First-principles data

At the PBEsol on r²SCAN geometries level, one impact of a neutral 25 eV Cl atom on Si(100)-(2×1), with one Cl on each dimer atom (incident along the normal, on a line that passes 1.91 Å from Si 1.2 Å below the top and 0.14 Å from Si 2.5 Å below the top, slab at 0 K, at the moment of the greatest force on the projectile) (remark: not checked against measurements; one trajectory, not a mean) shows a potential energy change ΔE<sub>pot</sub> from the resting slab and far-off projectile of 10.22 eV.